[DFT-PBE] TiWAl₄ (Amm2): E_f = -0.21 eV per atom
[SevenNet-0 (machine-learned potential)] Sn₃HfTi₂O₉ (P4mm): E_f = -2.40 eV per atom
[DFT-PBEsol] potassium hydride (Fm3̄m): E_f = -0.23 eV per atom [measured: formation enthalpy -57.7 kJ/mol (fcc)]
[DFT-PBE] MgTa₁₁Si₈ (P4/m): E_f = -0.52 eV per atom